First-principles data

Within LAK on r2SCAN geometries, a Zn atom (bonded to 4 O at 1.95 to 2.02 Å) in amorphous Ga-Zn mixed oxide with a molar Ga-to-Zn ratio of 1:5 (pristine structure from quench run 4) (remark: such values missed their lab check; a learned potential made the glass) is found to have a ⁶⁷Zn quadrupole coupling C_Q (eQV_zz/h) of 16.4 MHz.

Within LAK on r2SCAN geometries, a Zn atom (bonded to 4 O; 2.69 Å from the defect) at interstitial H (charge +1; as a hydroxyl; nearest metals Zn at 2.3 Å, Zn at 2.4 Å, Zn at 2.5 Å, In at 2.6 Å and Zn at 2.7 Å) in amorphous In-Zn mixed oxide with a molar In-to-Zn ratio of 1:2 (remark: such values missed their lab check; a learned potential made the glass; includes a lasting rearrangement of the glass) is found to have a ⁶⁷Zn quadrupole coupling C_Q (eQV_zz/h) of 9.6 MHz.

A Zn atom (bonded to 4 O; 2.83 Å from the defect) at an O vacancy (charge +2; the missing O was bonded to 2 Ga and 1 Zn; nearest metals Ga at 1.4 Å, Zn at 2.2 Å, Ga at 2.5 Å, Zn at 2.7 Å and Zn at 2.8 Å) in amorphous In-Ga-Zn oxide (In:Ga:Zn = 2:1:3) was studied in r²SCAN (remark: such values missed their lab check; a learned potential made the glass; includes a lasting rearrangement of the glass), where its ⁶⁷Zn quadrupole coupling C_Q (eQV_zz/h) equals -19.8 MHz and its EFG tensor asymmetry equals 0.82.

Within r²SCAN, a Zn atom (bonded to 3 O and 1 H; to 4 O without the defect; 1.69 Å from the defect) at an O vacancy holding two H (charge +2; as one H on metal and a hydroxyl; the missing O was bonded to 4 Zn; nearest metals Zn at 1.8 Å, Zn at 1.9 Å, Zn at 2.1 Å, Zn at 2.4 Å and Zn at 3.4 Å) in amorphous Ga-Zn oxide (Ga:Zn = 1:2) (remark: such values missed their lab check; a learned potential made the glass) is found to have a ⁶⁷Zn quadrupole coupling C_Q (eQV_zz/h) of 16.8 MHz and an EFG tensor asymmetry of 0.44.

Within LAK on r2SCAN geometries, a Zn atom (bonded to 5 O; 2.43 Å from the defect) at interstitial H (charge +1; as a hydroxyl; nearest metals Zn at 2.3 Å, Zn at 2.4 Å, Zn at 2.5 Å, Ga at 2.8 Å and Zn at 2.8 Å) in a-InGaZnO (In:Ga:Zn = 1:3:6) (remark: such values missed their lab check; a learned potential made the glass) is found to have a ⁶⁷Zn quadrupole coupling C_Q (eQV_zz/h) of -20.5 MHz.

Within r2SCAN with semicore states, a Zn atom (bonded to 4 O at 1.98 to 2.02 Å) (the higher in coupling of 2 such) in amorphous In-Zn mixed oxide with a molar In-to-Zn ratio of 1:5 (pristine structure from quench run 5) (remark: such values missed their lab check; a learned potential made the glass) is found to have a ⁶⁷Zn quadrupole coupling C_Q (eQV_zz/h) of 18.9 MHz.

Within HSE06 on r2SCAN geometries, a Zn atom (bonded to 4 O; 3.67 Å from the defect) at interstitial H (charge -1; as a hydroxyl; nearest metals Zn at 2.3 Å, Zn at 2.4 Å, Zn at 2.5 Å, Zn at 2.5 Å and Zn at 2.5 Å) in amorphous In-Zn mixed oxide with a molar In-to-Zn ratio of 1:3 (remark: such values missed their lab check; a learned potential made the glass; it may ionize in a larger cell; metals trap two of the electrons, and in HSE06 such forms are almost never as stable as charge +1) is found to have a ⁶⁷Zn quadrupole coupling C_Q (eQV_zz/h) of 18.0 MHz.

Within LAK on r2SCAN geometries, a Zn atom (bonded to 4 O at 1.88 to 2.10 Å) in amorphous In-Zn mixed oxide with a molar In-to-Zn ratio of 1:1 (pristine structure from quench run 7) (remark: such values missed their lab check; a learned potential made the glass) is found to have a ⁶⁷Zn quadrupole coupling C_Q (eQV_zz/h) of -22.2 MHz.

Within LAK on r2SCAN geometries, a Zn atom (bonded to 4 O at 1.92 to 2.09 Å) in amorphous Ga-Zn mixed oxide with a molar Ga-to-Zn ratio of 1:1 (pristine structure from quench run 6) (remark: such values missed their lab check; a learned potential made the glass) is found to have a ⁶⁷Zn quadrupole coupling C_Q (eQV_zz/h) of 21.4 MHz.